| Formula | Case | Functional | Remark | ¹⁷O QCC (C_Q) [MHz] |
|---|---|---|---|---|
| a-In–Ga–Zn–O with cation ratio In:Ga:Zn = 4:1:1 | O atom (bonded to 2 In and 2 Zn at 1.97 to 2.21 Å), sample 4, generated by quenching, no defect introduced | r2SCAN with semicore states | such values missed their lab check; a learned potential made the glass | 1.98 |